Simulation summary

Crystal & Space group & Case & Method & Remark & Highest zone-center phonon frequency [cm⁻¹] \\
\hline
Nb3HfCN3 & Pm-3m & - & DFT-LDA & without LO-TO splitting & 576 \\
Zn2CdS2Se & C222 & +1.5% biaxial strain in the (001) plane & HISS & without LO-TO splitting & 322 \\
Sn2ZrS3Se3 & P3m1 & +0.5% biaxial strain in the (0001) plane & PET-OMat-S+D3(BJ) (machine-learned potential) & without LO-TO splitting & 320 \\
CrCu2S4 & P-42m & -1% biaxial strain in the (001) plane & DFT-LDA & without LO-TO splitting & 498 \\